Computed values

hexagonal PCl₃ (P6₃), at 0.5 GPa by LDA (remark: without LO-TO splitting) -> top zone-centre optical mode 492 cm^-1